Computed values

rigid-ion Morse (force field) run on ordered Mg0.5Zn0.5O (No. 129), (100) surface plane, 4.5 Å film finished: surface formation energy = 2.01 J m-2